With r2SCAN meta-GGA, we obtain for F on O's site next to Si on Hf's site in monoclinic HfO2 in P21/c (charge +1, on the O site with 3 Hf at 2.04 to 2.14 Å, atom: Hf with 6 O at 2.03 to 2.22 Å and 1 F at 2.12 Å, 2.1 Å from the defect) a ground-state Bader charge of Hf of 2.67 e and a Hf Bader charge variation ΔQ with respect to the perfect lattice of 0.02 e.
Calculations on a Hf atom (in C3H11HfO3Si; bonded to 3 O, and to 2 O of the surface) of the adsorbed product of the step Hf-O-H* + SiMe3(NMe2) → Hf-O-SiMe3* + HNMe2 (earlier: HfCl4 binds at O-H and loses Cl as HCl, then H2O replaces the grafted group's Cl with OH, releasing HCl (three times)) on α-cristobalite SiO2 (101) with silanol number αOH = 4.9 nm⁻² (single silanols) (surface coverage 0.61 nm⁻²) with r²SCAN on r²SCAN+rVV10 geometries (remark: the product may have lower forms) yield a ground-state Bader charge of Hf of 2.62 e, a net Bader charge of the core-ionized hafnium atom, core-hole charge included of 2.79 e and a core-hole-induced increase in the adsorbate's Bader electron count (overestimates CT) of 0.29.